compound & space group & system & functional & remark & result \\
\hline
(3-dimethylaminopropyl)dimethylindium adsorbed on bare Cu(111) & - & coverage 1.14 per nm², intact & r2SCAN+rVV10 & partly dissociated, with a bond stretched by over 18%; at best metastable, as a reacted form is lower in r2SCAN+rVV10 & net Bader charge on the adsorbate -0.17 e; work function change on adsorption -0.87 eV \\
the reaction Ir(cyclo[CCH2CH2CHCHCH2CH2CH])(EtCp)* → Ir(EtCp)* + cyclo[CCH2CH2CHCHCH2CH2CH]* on Si-terminated IrSi(011) (axes b < a < c) & - & - & harmonic transition-state theory on RPBE//rev-vdW-DF2 & the path may rise further; the barrier may be far too high, as the path may not begin at the reactant's lowest pose; only an estimate, as no saddle converged & log10 of the forward rate constant in s⁻¹ (200 °C) 5.7; log10 of the forward rate constant in s⁻¹ (300 °C) 7.3; log10 of the forward rate constant in s⁻¹ (400 °C) 8.5; log10 of the backward rate constant in s⁻¹ (300 °C, per site at unit coverages) -3.1 \\
a-InGaZnO4 cooled at a rate of 3 × 10¹² K/s & - & Ga atom (bonded to 4 O; 3.48 Å from the defect) at interstitial H (charge +1; as a hydroxyl; nearest metals Zn at 2.3 Å, Ga at 2.4 Å, In at 2.5 Å, In at 2.8 Å and Zn at 3.0 Å) & HSE06 on r2SCAN geometries & such values missed their lab check; a learned potential made the glass; includes a lasting rearrangement of the glass & quadrupole coupling C_Q of ⁷¹Ga 7.1 MHz \\
GaAs & P63mc & prismatic stacking fault on (11-20), with a shift of 1/2[1-101], repeated every 30 Å & r²SCAN & not checked against measurements; a shift away from the gap comes only from the repetition & theoretical band gap narrowing 0.031 eV; valence band edge relative to the perfect crystal's 0.033 eV; conduction band edge relative to the perfect crystal's 0.002 eV \\
SiO2 on the polar faces of GaN & - & Ga atom (bonded to 3 N at 1.87 to 1.89 Å; 1.0 Å into the GaN from the interface at the Ga face (0001) of GaN) in a stack & PBEsol ΔSCF on HSE06 geometries & atoms' shifts narrowly missed their lab check; one small model of the interface & core-level Ga 2p binding-energy shift (relative to the mean line inside the GaN) 0.80 eV; initial-state part of the Ga 2p shift (relative to the mean line inside the GaN) 0.74 eV; final-state (screening) part of the Ga 2p shift (relative to the mean line inside the GaN) 0.06 eV \\
ZnMe2 adsorbed on bare Rh(111) & - & coverage 1.01 per nm², reacted: split into ZnCH3 (on Rh) and CH3 (on Rh), 1 Zn-C bond opened & rev-vdW-DF2 & the same calculation in r2SCAN+rVV10 missed its lab check & reactive adsorption energy from the gas (negative if exothermic) -1.95 eV \\
Rh2Si & Pnma, No. 62 & missing Rh atom & r2SCAN + transition-state theory with r2SCAN vibrations & this method missed its lab check on diffusion in compounds & log10 of the defect's own diffusion coefficient in cm²/s at 300 °C (along c) -14.6 \\
argon–mercury neutral-atom pair in isolation & - & lowest potential curve found, separated-atom asymptote set to zero & scalar-relativistic MP2 & not checked against measurements & interaction energy (0.45 Å apart) 2772.8 eV; interaction energy (0.5 Å apart) 2018.1 eV; interaction energy (0.6 Å apart) 1144.1 eV; interaction energy (0.7 Å apart) 678.5 eV; interaction energy (0.8 Å apart) 408.6 eV; interaction energy (0.9 Å apart) 253.4 eV \\
gas-phase dissociative electron attachment e⁻ + Rh(iPr-amd) → Rh⁻ + iPr-amd & - & iPr-amd: N,N'-diisopropylacetamidinato & PBE0-D3(BJ)//ωB97X-D3(BJ) & not checked against measurements; a ground state's spin is unsure; an atom's spin-orbit lowering may be too small & thermochemical threshold energy at 0 K 1.98 eV \\
non-crystalline In–Ga–Zn oxide with [In]:[Ga]:[Zn] = 4:1:1 & - & In atom (bonded to 4 O; 3.10 Å from the defect) at an O vacancy (charge +2; the missing O was bonded to 3 In and 1 Ga; nearest metals In at 2.2 Å, Ga at 2.2 Å, In at 2.4 Å, In at 2.7 Å and Zn at 3.0 Å) & HSE06 on r2SCAN geometries & such values missed their lab check, which had only other elements; a learned potential made the glass; includes a lasting rearrangement of the glass & quadrupole coupling C_Q of ¹¹⁵In -70 MHz \\
aqueous cleavage of the Si-C bond of Si(OH)3-CH2Cl (a cluster model of a low-k film, as made or after a plasma) by OH⁻ & - & plus 3 explicit H2O, etchant conc. 1 M, proceeding associatively & ωB97M-V/SMD//B3LYP-D4 & this method missed its lab check; the change with temperature is unreliable & Gibbs energy barrier at 80 °C (largest rise from the reactants or any minimum reached first) 92.8 kJ/mol; log10 of the Eyring rate per bond in s⁻¹ (80 °C, 1 mol/L of etchant) -0.9 \\
interstitial O2 molecule in amorphous In-Ga-Zn oxide (In:Ga:Zn = 5:1:6) & - & next to a void, where at charge 0 it settles as molecular O2 in the triplet state, one O lacking metal bonds and the other forming a 2.60 Å bond to In & DD-PBE0 & a learned potential made the glass; not checked against measurements, and a related check on crystals missed; one site in one model & effective correlation energy U 0.48 eV \\
rock-salt LuTe & Fm-3m, No. 225 & r2SCAN-relaxed structure & r2SCAN + Boltzmann transport with a constant mean free path & this method missed its lab check; without dispersion, so weakly bound layers or chains may lie too far apart; the lattice has imaginary phonons at 295 K in one or more functionals & ordinary weak-field Hall coefficient at 295 K (negative if electron-like) -2.69 ×10⁻¹⁰ m³/C \\
W(100) without adsorbates & - & one impact of a neutral 15 eV He atom, normal impact, in-plane distance from the aim point 1.36 Å for outermost-layer W and 1.23 Å for W at depth 1.5 Å, sample at 0 K, depths referenced to the topmost host atom, negative outward & r2SCAN molecular dynamics & one trajectory, not a mean & kinetic energy of the projectile (at 16.3 fs) 6.44 eV; kinetic energy of the projectile (at 17.7 fs) 3.45 eV; kinetic energy of the projectile (at 27.6 fs) 6.62 eV; kinetic energy of the projectile (at 36.8 fs) 12.14 eV; kinetic energy of the projectile (at 42.1 fs) 13.21 eV; kinetic energy of the projectile (at 49.8 fs) 13.45 eV \\
HfN & Fm-3m, No. 225 & Co diffusing by the vacancy mechanism, N-site substitutional–vacancy pair, vacancy also on the N site & r²SCAN & not checked against measurements; activation energies built on it missed their lab check & migration barrier (in all three dimensions) 3.00 eV; top of the highest hop in which the guest moves (above the lowest guest-vacancy pair) 3.00 eV \\
Hf2Ge & I4/mcm, No. 140 & r2SCAN-relaxed structure & r2SCAN + spin-orbit coupling + Boltzmann transport with a constant mean free path & the same calculation in r2SCAN missed its lab check; so anisotropic that a polycrystal's value can lie far from the mean & ordinary weak-field Hall coefficient at 295 K (negative if electron-like) (field along a) 2.83 ×10⁻¹⁰ m³/C; ordinary weak-field Hall coefficient at 295 K (negative if electron-like) (field along c) 12.3 ×10⁻¹⁰ m³/C; ordinary weak-field Hall coefficient at 295 K (negative if electron-like) (averaged over directions) 5.99 ×10⁻¹⁰ m³/C \\
AlH(CH3)2I(a) → AlH(CH3)I(a) + CH3(a), θ-CuAl2(001), Al termination & - & - & rev-vdW-DF2 & this method puts whole depositions too far uphill & reaction energy (each species adsorbed separately) -0.17 eV \\
amorphous SiO2 with 4.1 OH per nm² & - & reaction O-[C5H13O2Si]* + Hf(MeCp)2Me(OMe) → O-Hf(MeCp)2(OMe)* + [C5H13O2Si]Me (Hf(MeCp)2Me(OMe) = methoxo(methyl)bis(methylcyclopentadienyl)hafnium) at a full inhibitor layer of trimethoxy(propyl)silane (bound by Si(nPr)(OMe)3 + H* → SiC5H13O2* + CH4O; 2.8 per nm²), less one molecule per cell,, 1.45 nm² cell, gas at 10 Pa & transition-state theory on rev-vdW-DF2//r2SCAN+rVV10 & not checked against measurements; a spectator ligand has slipped on or left its metal; an unconfirmed saddle; one patch of a glass that a learned potential made; the separated products may be too high; the slab has a lower form; with estimated vibrations & log10 of the net rate per site in s⁻¹, ignoring competing reactions (150 °C) -23.7; log10 of the net rate per site in s⁻¹, ignoring competing reactions (250 °C) -19.8; log10 of the net rate per site in s⁻¹, ignoring competing reactions (350 °C) -17.1 \\
gas-phase dissociative ionization e⁻ + W(CO)4(NCMe) → W(CO)4 + MeCN⁺ + 2 e⁻ & - & NCMe: acetonitrile & ωB97M-V//ωB97X-D3(BJ) & not checked against measurements & thermochemical threshold energy at 0 K 13.41 eV \\
the reactant complex of the gas-phase ligand exchange WF6 + Al(C2H5)3 → W(C2H5)F5 + Al(C2H5)2F & - & singlet & PBE0-D3(BJ)//ωB97X-D3(BJ) & not checked against measurements & enthalpy at 298 K relative to the separated reactants -19.2 kJ/mol \\
CHCC(O)CHC(a) → CCHCO(a) + CHC(a) on the iridium (211) surface & - & - & rev-vdW-DF2 & not checked against measurements & reaction energy (each species adsorbed separately) -0.76 eV \\
the gas-phase dissociative electron attachment e⁻ + CH2FCH=CH2 → CH2FCHCH + H⁻ & - & parent molecule: 3-fluoropropene & PBE0-D3(BJ)//ωB97X-D3(BJ) & not checked against measurements & thermochemical threshold energy at 0 K 4.03 eV \\
ordered Hf0.5Zr0.5O2 & Pc, No. 7 & F replacing O paired with a H interstitial, polar orthorhombic phase, Hf and Zr in alternate (001) planes, charge +1, spin 1/2, on the O site with 1 Hf and 2 Zr at a mean 2.11 Å, about C1 symmetry, nucleus: H with 1 O at 0.97 Å, 1 Zr at 2.44 Å and 1 Hf at 2.47 Å, part of the defect, 4.82 Å from the atom with the most spin & HSE06 & this charge is never the stable one & isotropic ¹H hyperfine coupling a 0.02 MHz; axial ¹H hyperfine coupling b (A∥ = a + 2b) 0.55 MHz; net spin on the atom (in its Voronoi cell) 0.000 electrons \\
zinc-blende SiC & - & K replacing Si, q = +1, S = 2/2, without phonon–carrier scattering, n_def = 1×10²⁰ cm⁻³ & HSE06 (partly with r2SCAN force constants) + T-matrix and Boltzmann transport & the same calculation in r2SCAN missed its lab check on dopants that give free carriers; the defect's scattering is probably a little low; leaves out scattering by the defect's spin or reorientation; may not be converged in the phonon mesh & lattice thermal conductivity at 200 K 281 W/(m K); lattice thermal conductivity at 400 K 169 W/(m K); lattice thermal conductivity at 600 K 124 W/(m K) \\
hydroxylated α-Al2O3(0001), with 15.3 bridging OH per nm², after replacing 0.7 OH per nm² by Br & - & 1.37 nm² cell & r2SCAN+rVV10 & - & mean Bader charge (added Br bonded to 1 Al) -0.78 e; mean Br-Al bond length (added Br bonded to 1 Al) 2.862 Å \\
H loss from adsorbed Mo(NH)I to give MoNI* and H* on β-Mo2N(001) with Mo/N termination & - & - & rev-vdW-DF2 & the program warned about an electronic state & N-H distance in the transition state (breaking bond) 1.47 Å; magnitude of the transition state's imaginary frequency (rigid slab) 1329 cm-1; net Bader charge on the adsorbate in the transition state -0.74 e; zero-point correction to the forward barrier -0.15 eV \\
electron-induced dipolar dissociation of gaseous SnI3 into I⁻ and rearranged SnI2⁺ & - & - & B2GP-PLYP-D3(BJ)//ωB97X-D3(BJ) & not checked against measurements & thermochemical threshold energy at 0 K 6.77 eV \\
non-crystalline In–Ga–Zn oxide with [In]:[Ga]:[Zn] = 2:1:1 & - & O atom (bonded to 2 In and 2 Zn; 2.83 Å from the defect) at interstitial H (charge -1; as a hydroxyl; nearest metals Ga at 2.3 Å, Zn at 2.5 Å, In at 2.7 Å, In at 2.8 Å and Zn at 2.8 Å) & LAK on r2SCAN geometries & such values missed their lab check; a learned potential made the glass; it may ionize in a larger cell; metals trap two of the electrons, and in HSE06 such forms are almost never as stable as charge +1; includes a lasting rearrangement of the glass & quadrupole coupling C_Q of ¹⁷O -2.15 MHz \\
aqueous-phase [In(CH3S)(H2O)5]2+ & - & distorted octahedral, singlet, ligand bound by 1 thiol S; ligand, in any protonation state: methanethiolate & B3LYP-D4/C-PCM with no outer waters & - & bond length from In to the ligand's thiol S 2.429 Å; shortest bond length from In to water 2.249 Å; longest bond length from In to water 2.284 Å \\
gas-phase dissociation AlMe2(SH)⁺ → AlMe2⁺ + SH & - & - & ωB97M-V//ωB97X-D3(BJ) & not checked against measurements & dissociation energy at 0 K 1.06 eV \\
ZrAl3(001) surface & I4/mmm, No. 139 & outer planes as cut: Zr/Al/Al2/Al at depths of 0.0/0.1/2.3/4.4 Å, axes: 4.0 × 4.0 × 17.3 Å & RPBE//rev-vdW-DF2 & not checked against measurements & surface energy (at mid-range chemical potentials) 2.0 J/m² \\
rutile TiO2 & - & F replacing O, charge 0, spin 1/2, about Cs symmetry, nucleus: Ti with 6 O at 1.91 to 2.03 Å, 3.54 Å from the atom with the most spin & r2SCAN on HSE06 geometries & hardly checked against measurements for such a metal; much of the isotropic part may be the PAW potential's error; the orbital term is left out, and may be large; in a test radical the isotropic part was over 25% off the all-electron value & isotropic ⁴⁷Ti hyperfine coupling a -2.85 MHz \\